## Li2Si in R-3m, As substituting for Si, 1 in 8
PBEsol results
ΔE_sub: -0.99 eV

## (11-20) ilmenite-type zinc metagermanate surface in R-3, no. 148, film 10.0 angstroms in thickness
r2SCAN results
remark: doubtful: the cells may differ in a second way, such as a distortion that only some of them made, so their differences needn't come from the stated change
ionisation energy: 7.53 eV

## AgBiBr2Cs2I4 in I4/mmm, no. 139
PBEsol results
volume per atom: 40.0 A^3/atom

## (100) As3Ga2In surface in Imm2, no. 44, film 6.1 angstroms in thickness
LDA results
E_vac − E_CBM: 4.96 eV

## Al4As2PSb in Pm, no. 6
B3LYP results
remark: doubtful: it includes the strain energy of another functional's geometry
E_mix (ref. Al4As3Sb and Al4P3Sb, both Amm2): 3.687 meV/atom

## CdGeAs2, (110) film, about 8 Å thick (on the ordered crystal's own axes), with Bi for the outermost As
revPBE results
E_vac − E_CBM: 3.92 eV

## Ti3Ni3Cd2Si in Amm2
r2SCAN results
remark: doubtful: the cell and its end members may not have kept one structure
E_mix (ref. TiNiCd and TiNiSi, both P-62m): -33.76 meV/atom

## WMoS2Se2 in Pm, sheet, 1 layer
PBE+D3(BJ) results
ionisation energy: 5.42 eV